First-principles data

compound & symmetry & system & functional & remark & substitutional energy [eV] \\
\hline
alpha-Cu$_{3}$V$_{2}$O$_{8}$ & P$\bar{1}$, #2 & vanadium-site Ta (Ta$_{\mathrm{V}}$), 1 out of 4 & r2SCAN meta-GGA & - & -1.01 \\
Ca$_{3}$Ag$_{3}$As$_{2}$Sb & P31m, #157 & Ag-site Zn (ZnAg), 1 out of 18 & HSE06 hybrid DFT & doubtful & 0.79 \\
Ba$_{4}$Sb$_{3}$ & I$\bar{4}$3d, #220 & Ba-site Sr (SrBa), 1 out of 16 & DFT (PBEsol) & - & 0.09 \\
TaNb$_{4}$VC$_{3}$ & P3m1, #156 & C-site Si (Si$_{\mathrm{C}}$) (next to 3 Nb and 3 V), 1 out of 12 & HSE06 hybrid DFT & - & 2.84 \\
rock-salt SnSe & Fm$\bar{3}$m, #225 & Sn-site Te (TeSn), 1 out of 16 & HSE06 hybrid DFT & doubtful: it includes the strain energy of another functional's geometry & 2.02 \\
SrMg$_{2}$Zn$_{2}$Ge$_{2}$ & R$\bar{3}$m, #166 & Ge-site Sb (SbGe), 1 out of 8 & DFT (PBEsol) & - & 0.16 \\
Ga$_{6}$Ge$_{5}$ & R$\bar{3}$c, #167 & Ga-site Al (AlGa), 1 out of 36 & DFT (PBEsol) & - & 0.00 \\
Ba$_{2}$Nb$_{5}$O$_{9}$ & P4/mmm, #123 & Ba-site Cs (CsBa), 1 out of 4 & mBEEF & doubtful: it includes the strain energy of another functional's geometry & 2.67 \\
Ba$_{3}$NbFe$_{2}$O$_{9}$ & P$\bar{3}$m1, #164 & Fe-site Co (CoFe), 1 out of 4 & HSE06 hybrid DFT & doubtful: it includes the strain energy of another functional's geometry & 1.59 \\
Nb$_{6}$PtAl & Pm$\bar{3}$, #200 & Al-site Zn (ZnAl), 1 out of 4 & r2SCAN+SOC & - & 0.75 \\
Ta$_{3}$W & P4/mmm, #123 & W-site Hf (HfW), 1 out of 8 & HSE06 hybrid DFT & - & 0.54 \\
Ag$_{4}$Zn$_{2}$Al & Cmmm, #65 & Al-site Sn (SnAl), 1 out of 4 & DFT (PBEsol) & doubtful & 0.42 \\
β′-Mg$_{9}$Si$_{5}$ & - & Mg-site Zn (ZnMg) (4-fold site), 1 out of 18 & HSE06 hybrid DFT & - & 0.31 \\
Pd$_{13}$Cu$_{3}$ & Amm2, #38 & Pd-site Ni (NiPd) (site 3 of 7), 1 out of 26 & r2SCAN meta-GGA & - & -0.03 \\
Sr$_{2}$PdNiAs$_{4}$ & Pm, #6 & Pd-site Cd (CdPd), 1 out of 4 & BLYP & doubtful: it includes the strain energy of another functional's geometry & 0.90 \\
PtPd$_{2}$Ge$_{4}$ & R$\bar{3}$m, #166 & Pt-site Au (AuPt), 1 out of 4 & SevenNet-l3i5 (machine-learned potential) & - & 0.96 \\
antiferrodistortive SrTiO$_{3}$ & - & O-site Si (SiO) (4-fold site), 1 out of 24 & SOGGA & - & 10.35 \\
Zr2Mo2C3 & P-1 & Cl substituting for C (next to 3 Mo and 3 Zr), 1 in 15 & DFT (PBEsol) & - & 2.31 \\
CaNi$_{4}$Au$_{8}$ & C2/m, #12 & Au-site Ga (GaAu) (14-fold site), 1 out of 16 & DFT (PBEsol) & - & -0.48 \\
Sc$_{3}$NO$_{3}$ & P2$_{1}$/m, #11 & O-site Cl (ClO) (site 3 of 3), 1 out of 12 & optB86b-vdW & doubtful: it includes the strain energy of another functional's geometry & 4.50 \\
ordered Mg$_{0.75}$Zn$_{0.25}$O & C2/c, #15 & Mg-site In (InMg) (site 2 of 2), 1 out of 12 & DFT-LDA & doubtful: it includes the strain energy of another functional's geometry & 4.85 \\
NbMo$_{4}$ & I4/m, #87 & Nb-site Zr (ZrNb), 1 out of 5 & MS0 & doubtful: it includes the strain energy of another functional's geometry & 0.34 \\
Pd7GaAs2Te2 & I4/mmm & Se substituting for Te, 1 in 4 & DFT (PBEsol) & - & 0.24 \\
Sc$_{3}$O & R$\bar{3}$c, #167 & Sc-site La (LaSc), 1 out of 24 & r2SCAN meta-GGA & - & 0.82 \\
Ta$_{2}$O$_{5}$ & Cmmm, #65 & Ta-site In (InTa), 1 out of 12 & DFT (PBEsol) & - & 8.41 \\
Sc$_{4}$Zn & I4/mmm, #139 & Zn-site Cd (CdZn), 1 out of 5 & r2SCAN meta-GGA & - & 0.33 \\
Y$_{4}$OsBr$_{4}$ & C2/c, #15 & Os-site Re (ReOs), 1 out of 4 & HSE06 hybrid DFT & doubtful & 1.00 \\
YCoSi & P4/nmm & Ti substituting for Y, 1 in 8 & DFT (PBEsol) & - & 0.56 \\
In6As5Sb & P-1 & S substituting for As (site 2 of 3), 1 in 10 & r2SCAN+D3(BJ) & - & -1.24 \\
Ta$_{2}$Ru$_{3}$Pd$_{3}$ & Pmmm, #47 & Pd-site Pt (PtPd) (next to 2 Pd, 6 Ru and 4 Ta), 1 out of 12 & optPBE-vdW & - & -0.66 \\
Sc6CuTe2 & P-62m & I substituting for Te, 1 in 6 & mBEEF & doubtful: it includes the strain energy of another functional's geometry & 1.44 \\
LaGaGe & P3m1, #156 & Ga-site Cu (CuGa), 1 out of 8 & rev-vdW-DF2 & doubtful: it includes the strain energy of another functional's geometry & 0.14 \\